Computed values

Ca2PbO4 in I4/mmm, on the lattice of Ca2ZrO4
functional: GW (G0W0@r2SCAN)
calculated direct band gap: 3.470 eV

Sr₂Co₂CuO₅ in Amm2, lattice fixed to that of Ca₂Co₂CuO₅
functional: r²SCAN
N(E) within ~0.2 eV of EF: 0.238 states/eV per atom
spin polarization near EF: -47.99 %
highest spin moment of any atom: 2.297 Bohr magnetons

NiCu₆ in C2/m, uniaxially strained by -0.75% along [010]
functional: r²SCAN
first-shell Ni bond distance (max.): 2.522 Å
mean lateral strain ε_lat: 0.261 %

TlNO₂ in P3₁21, +2.4% biaxial strain in (0001), no Poisson relaxation
functional: GGA-PBEsol
strain energy: 2.081 meV atom⁻¹
average in-plane stress (tensile positive): 1.244 GPa

MnBPb in P21/m, spins parallel
functional: optB86b-vdW+SOC
N(E) within ~0.4 eV of EF: 0.693 states/eV per atom
highest spin moment of any atom: 2.240 Bohr magnetons
largest magnitude of the atomic orbital moment μL: 0.020 Bohr magnetons

Ca2MgSi2O7 in P-421m
functional: r²SCAN
optical transition energy (median): 11.96 eV

C18H4F4N4S4 in P-1, at 2 GPa
functional: revM06
calculated direct band gap: 3.640 eV

SiSe₂ in P-3m1
functional: r2SCAN+rVV10
hole effective mass mh* harmonically averaged over directions: 0.367 m0

CsY2TlTe4 in P-6m2, +2.4% biaxial strain in the (0001) plane
functional: r²SCAN
hole effective mass mh* harmonically averaged over directions: 0.636 m0
strain energy: 7.339 meV atom⁻¹
average in-plane stress (tensile positive): 1.301 GPa

V₅MoC₄ in P4/m
functional: GFN1-xTB (tight binding)
minimum optical phonon frequency ω_min at the Γ point (imaginary modes negative): 115.2 cm-1

Pd7In in I4/mmm, -4.5% uniaxial strain along [001], other dimensions held
functional: GGA-PBEsol
remark: doubtful
strain energy: 23.95 meV atom⁻¹

Sn₂ZrGe₃Se₁₂ in P1
functional: GGA-PBEsol
E_f: -0.34 eV/atom

C₁₆H₁₀ZnN₄S₄ in C2, +1% equibiaxial strain in (010)
functional: r2SCAN+D3(BJ)
remark: doubtful: the result may have an error that comes from the set-up or the analysis
CBM effective mass: 2.81 m0

Cs₆AgAuS₂ in P-6m2
functional: WC
remark: doubtful: it includes the strain energy of another functional's geometry
E_f: -0.51 eV/atom

PbMg₂O₃ in Immm
functional: MACE-MPA-0 (machine-learned potential)
minimum optical phonon frequency ω_min at the Γ point (imaginary modes negative): -126.7 cm-1

Ag2Te3 in Fdd2, +1.8% shear strain between [001] and [100]
functional: HSE
calculated energy band gap: 0.49 eV